r2SCAN+rVV10 gives SeO₂ (selenium dioxide) (Ama2, orthorhombic) (without spin polarization) a density of 4.10 g/cm³ and a cohesive energy of 3.52 eV/atom. Experiment gives SeO2 (selenolite, P42/mbc) a density of 4.162 g/cm³. r2SCAN+rVV10 gives Sn₂TaO₂F₅ (P1̄, triclinic) a density of 5.77 g/cm³, an energy above competing phases of 71 meV/atom and a cohesive energy of 5.24 eV/atom. r2SCAN+rVV10 predicts that Pb2O(SeO4) (C2/m) has a density of 7.39 g/cm³, an energy above competing phases of -14 meV/atom and a cohesive energy of 4.05 eV/atom. GGA-PBE gives half-Heusler ZrRuTe a density of 8.43 g/cm³, an energy above competing phases of -32 meV/atom and a cohesive energy of 5.82 eV/atom. r²SCAN predicts that the copper beryllium sulfide Cu₂Be₃S₄ (P4̄m2, tetragonal) has a density of 3.62 g/cm³, an energy above competing phases of 110 meV/atom and a cohesive energy of 4.22 eV/atom. r2SCAN+U gives the thallium molybdenum fluoride Tl₂MoF₆ (I4/mmm, tetragonal) a density of 6.35 g/cm³ and an energy above competing phases of 29 meV/atom. r²SCAN predicts that the barium cobalt selenide BaCo₂Se₂ (I4/mmm, tetragonal) has a density of 6.66 g/cm³, a cohesive energy of 4.11 eV/atom and a states at Fermi level of 0.397 per eV per atom. r2SCAN+U gives Pb₂MnWO₆ (lead manganese tungstate) (R3, rhombohedral) a density of 9.23 g/cm³ and an energy above competing phases of 2 meV/atom. GGA-PBE predicts that the erbium rhodium germanide ErRh₂Ge₂ (I4/mmm, tetragonal) has a density of 9.80 g/cm³, an energy above competing phases of 1 meV/atom and a states at Fermi level of 0.53 per eV per atom. r²SCAN gives BaBe2Sb2 (P-3m1) a density of 5.20 g/cm³, an energy above competing phases of 136 meV/atom and a cohesive energy of 3.35 eV/atom. r²SCAN predicts that the lithium lanthanum iron telluride LiLaFeTe₃ (Cmcm, orthorhombic) has a density of 6.15 g/cm³, an energy above competing phases of 135 meV/atom and a cohesive energy of 3.83 eV/atom. r²SCAN predicts that the potassium lithium iron selenide KLiFeSe₂ (I4̄m2, tetragonal) has a density of 3.72 g/cm³ and a cohesive energy of 3.46 eV/atom. r2SCAN+rVV10 predicts that CaAl2As2 (R-3m) has a density of 3.51 g/cm³, an energy above competing phases of 31 meV/atom and a cohesive energy of 3.98 eV/atom. GGA-PBE predicts that CsCaCl3 (Cmcm) has a density of 2.85 g/cm³, an energy above competing phases of 26 meV/atom and a cohesive energy of 3.69 eV/atom. As measured, CsCaCl3 (Pm-3m) has a density of 2.9 g/cm³. r²SCAN predicts that the tantalum ruthenium phosphide TaRuP (Pnma, orthorhombic) (without spin polarization) has a density of 12.42 g/cm³, a cohesive energy of 6.72 eV/atom and a states at Fermi level of 0.198 per eV per atom. r2SCAN+U predicts that CoAs₂O₇ (C2, monoclinic) has a density of 4.77 g/cm³ and an energy above competing phases of 189 meV/atom. r2SCAN+U predicts that the lanthanum zinc nickel oxide La₂ZnNiO₅ (Ima2, orthorhombic) has a density of 6.50 g/cm³ and an energy above competing phases of 116 meV/atom. r²SCAN gives NbC (niobium monocarbide) (P6₃/mmc, hexagonal) a density of 7.34 g/cm³, a cohesive energy of 7.28 eV/atom and a states at Fermi level of 0.419 per eV per atom. Experimentally, NbC (B1, Fm-3m) has a cohesive energy of 1570 kJ/mol. Experimentally, NbC (cubic, Fm-3m) has a density of 7.82 g/cm³ (theoretical (fully dense)). r²SCAN gives the cesium titanium fluoride CsTi₂F₉ (Imma, orthorhombic) a density of 3.18 g/cm³, an energy above competing phases of 43 meV/atom and a cohesive energy of 5.09 eV/atom. r2SCAN+rVV10 predicts that the barium terbium nickel oxide BaTb₂NiO₅ (Immm, orthorhombic) has a density of 8.07 g/cm³ and an energy above competing phases of -3 meV/atom. GGA-PBEsol gives NaCuV2O6 (I222) a density of 4.81 g/cm³ and a states at Fermi level of 0.17 per eV per atom. GGA-PBE gives rhombohedral perovskite mercury titanate (R3̄c, rhombohedral) a density of 8.38 g/cm³, an energy above competing phases of 122 meV/atom and a cohesive energy of 4.80 eV/atom. r2SCAN+rVV10 predicts that CaMn2Cl6 (C2/m) has a density of 2.78 g/cm³, an energy above competing phases of 19 meV/atom and a cohesive energy of 3.92 eV/atom. r²SCAN gives CoO(OH) (cobalt oxide hydroxide) (C2/m, monoclinic) a density of 5.03 g/cm³, an energy above competing phases of -22 meV/atom and a cohesive energy of 4.43 eV/atom. In experiments on CoO(OH) (NaHF2 type, R-3m), the density is 4.92 g/cm³ (X-ray density, X-ray powder diffraction).